First-principles data

Within HSE06 ΔSCF on r2SCAN+rVV10 geometries, a Cl atom (bonded to Ge of the surface) of reacted SiH3Cl (split into SiH3 (on Ge) and Cl (on Ge)) on unpassivated germanium (100) in the p(2×2) tilted-dimer structure (areal coverage of 0.78 per square nanometer) (remark: not checked against measurements; other products may be lower) is found to have a core-level Cl 2p3/2 binding-energy shift (relative to Cl bonded to Si in gaseous SiH3Cl) of -3.19 eV.
A Cl atom (bonded to 2 In of the surface) of reacted TaCl5 (split into Cl4Ta (on In and O) and Cl (on In)) on bare (111) slab of bixbyite-phase In2O3 (areal coverage of 0.56 per square nanometer) was studied in r2SCAN ΔSCF on r2SCAN+rVV10 geometries (remark: not checked against measurements; other products may be lower), where its core-level Cl 2p3/2 binding-energy shift (relative to Cl bonded to Ta in gaseous TaCl5, a mean over 5 such atoms) equals -2.57 eV, its initial-state part of the Cl 2p3/2 shift (relative to Cl bonded to Ta in gaseous TaCl5, a mean over 5 such atoms) equals -1.33 eV and its final-state (screening) part of the Cl 2p3/2 shift (relative to Cl bonded to Ta in gaseous TaCl5, a mean over 5 such atoms) equals -1.24 eV.